Calculated properties

| crystal | space group | case | functional | remark | result |
|---|---|---|---|---|---|
| HfWO5 | Pm | +2% biaxial strain in the (001) plane | PET-OMat-S (machine-learned potential) | - | ΔE vs. the undeformed cell 13.32 meV atom⁻¹; half-trace of the in-plane stress tensor (compression negative) 7.769 GPa |
| C6H18Si2Te | C2/c | - | SG4 | doubtful: it includes the strain energy of another functional's geometry | formation energy -0.20 eV atom⁻¹ |
| PdTl2F5 | P4/mmm | - | SevenNet-l3i5 (machine-learned potential) | - | formation energy -1.63 eV atom⁻¹ |
| MoPd4 | R-3m | - | GGA-PBEsol | - | bulk modulus K 219 GPa |
| FeCo4Pt | P6/mmm | - | r²SCAN-L | - | magnetic moment per atom 1.68 μ_B/atom |
| In4AlSb5 | Cm | - | HSE | - | avg. 1NN shell distance (Sb site) 2.789 Å |
| YAg2Ga2 | I4/mmm | in the unit cell of YAg2Al2 | LDA | - | density of states within about 0.2 eV of the Fermi energy 0.470 states/eV per atom |
| C22H8S6 | P-1 | under an applied pressure of 0.5 GPa | r²SCAN+D3(BJ) | without LO-TO splitting | highest optical phonon frequency at Γ 3216 cm⁻¹ |